K3SbS4 [Cmc21, No. 36] by optB88-vdW => E_f -1.01 eV per atom
L21 Rh2CuSn by r²SCAN => E_f -0.37 eV per atom
Pr2Te4O11 [C2/c, No. 15] by r2SCAN+D3 => E_f -1.99 eV per atom
antifluorite Na2Se by r2SCAN+D3 => E_f -1.29 eV per atom; vs experiment: formation enthalpy = -337.7 kJ/mol (298.15 K)
K2FeGe3Se8 [P21, No. 4] by LAK => E_f -0.65 eV per atom
Ca2CuO3 [Immm] by MS2 => E_f -2.26 eV per atom
IrSn2 [Fm-3m, No. 225] by vdW-DF2 => E_f -0.14 eV per atom
beta-AgI [P63mc] by GGA-PBE => E_f -0.27 eV per atom; vs experiment: formation enthalpy = -62 kJ/mol (hexagonal, 298 K)
BiVO2(SeO3)2 [P21/c, No. 14] by r2SCAN+rVV10, corrected for spin-orbit coupling => E_f -1.43 eV per atom
hexagonal TaSi2 by r2SCAN+rVV10, corrected for spin-orbit coupling => E_f -0.48 eV per atom; vs experiment: formation enthalpy = -116 kJ/mol (298.15 K)
wulfenite (PbMoO4) [I41/a] by r2SCAN+rVV10 => E_f -2.00 eV per atom; vs experiment: formation enthalpy = -1051.9 kJ/mol (wulfenite, 298.15 K)
orpiment (As2S3) by rev-vdW-DF2 => E_f -0.16 eV per atom; vs experiment: formation enthalpy = -0.172 eV/atom (orpiment, single crystal, 298 K)
BaEu2ZnO5 [Pnma, No. 62] by r²SCAN => E_f -2.75 eV per atom
cubic CoSe2 [Pa-3, No. 205] by RPBE => E_f -0.15 eV per atom; vs experiment: formation enthalpy = -105.5 kJ/mol (298.15 K, selected mean of calorimetric and electrochemical cell values)
V2CAs [P63/mmc, No. 194] by r²SCAN => E_f -0.62 eV per atom
SrCd2Sb2 [P-3m1, No. 164] by DFT-LDA => E_f -0.52 eV per atom